Within PBEsol on r2SCAN+rVV10 geometries, a hexagonal wurtzite Al$_{0.67}$Sc$_{0.33}$N(0001) slab between the Ti-terminated (111) surfaces of two TiN electrodes shorted together (8 cation planes thick, ordered alloy with zigzag chains of the rarer cation, rock-salt TiN strained to fit the film, single domain, with Si in place of all the outermost cations at its top interface, polarized toward the top interface) (remark: not checked against measurements; the electrode is strained by up to 5.6%) is found to have an electric field across the film thickness (negative when opposing the polarisation) of 6.3 MV/cm.